| Compound | Space group | Case | Functional | Remark | E$_{surf}$ [J/m2] |
|---|---|---|---|---|---|
| HfTaB$_{2}$(1 1 0) slab | P4/mmm | 9.3 Å thin film | r2SCAN+rVV10 | doubtful: it includes the strain energy of another functional's geometry | 2.55 |
| YTeF(1 0 0) slab | P4/nmm | 8.1 Å thin film | PET-MAD-S 1.6 (machine-learned potential) | - | 0.42 |
| cubic indium nitride(1 1 0) slab | - | 3.5 Å thin film | optB88-vdW | doubtful: it includes the strain energy of another functional's geometry | 1.39 |
| MgAg2 | C2/m | (110) surface, 11.9 Å film | EAM (force field) | - | 0.80 |
| Pb$_{5}$SSe$_{2}$Te$_{2}$(11-20) slab | R3m | 6.6 Å thin film | DFT (PBEsol) | - | 0.49 |
| TaNbC2 | P-6m2 | (11-20) surface, 7.4 Å film | DFT (PBE) | doubtful: it includes the strain energy of another functional's geometry | 2.29 |
| Ga2NAs | P3m1 | (11-20) surface, 7.3 Å film | r2SCAN meta-GGA | doubtful: it includes the strain energy of another functional's geometry | 0.14 |
| NiCu$_{2}$(1 1 0) slab | Fm-3m | 9.4 Å thin film | SevenNet-l3i5 (machine-learned potential) | - | 1.23 |
| Zn$_{5}$SeTe$_{4}$(1 0 0) slab | I-4 | 9.5 Å thin film | PET-MAD-S 1.6 (machine-learned potential) | - | 0.63 |
| γ′-Ni$_{3}$Ga(1 1 1) slab | - | 6.1 Å thin film | WC | doubtful: it includes the strain energy of another functional's geometry | 1.89 |
| cubic zinc sulfide(1 1 0) slab | - | 7.6 Å thin film | WC | doubtful: it includes the strain energy of another functional's geometry | 0.50 |
| Co$_{2}$NiAl(1 0 0) slab | I4/mmm | 7.1 Å thin film | PET-OMat-S (machine-learned potential) | - | 2.26 |
| ZrHfO$_{4}$(0 1 0) slab | P2$_{1}$/m | 6.9 Å thin film | PET-MAD-S 1.6+D3(BJ) (machine-learned potential) | - | 1.74 |
| Mg$_{3}$Cd$_{2}$O$_{5}$(0 1 0) slab | Immm | 8.9 Å thin film | PET-OMat-S (machine-learned potential) | - | 0.60 |
| ZnHgSeTe(11-20) slab | R3m | 4.3 Å thin film | DFT (PBEsol) | - | 0.14 |
| anti-Ruddlesden-Popper Ca$_{4}$P$_{2}$O(1 0 0) slab | - | 9.0 Å thin film | DFT (PBE) | - | 0.78 |
| Al2PSb | P3m1 | (11-20) surface, 18.4 Å film | r2SCAN meta-GGA | - | 0.52 |
| wurtzite aluminum arsenide(10-10) slab | P6$_{3}$mc | 14.0 Å thin film | SevenNet-l3i5 (machine-learned potential) | - | 0.60 |
| SnSiO$_{4}$(0 1 0) slab | Cmmm | 6.4 Å thin film | rigid-ion Morse (force field) | - | 1.79 |
| chalcopyrite CuGaSe2 | I-42d | (110) surface, 9.8 Å film | DFT (PBEsol) | - | 0.43 |
| Pb2SnSeTe2 | Imm2 | (100) surface, 4.4 Å film | r2SCAN meta-GGA | - | 0.20 |
| In2Bi | P-6m2 | (11-20) surface, 5.4 Å film | DFT (PBE) | - | 0.27 |
| TiNiGe(1 0 0) slab | Pnma | 12.2 Å thin film | DFT (PBEsol) | doubtful: it includes the strain energy of another functional's geometry | 2.64 |
| barium zincate (BaZnO$_{2}$) | P3$_{1}$21 | (10-10) facet, 6.8 Å thin film | DFT (PBEsol) | - | 0.90 |